First-principles data

* hexagonal Ge3 Pd7 Si1 (space group P-6m2): HSE formation energy -0.5 eV/atom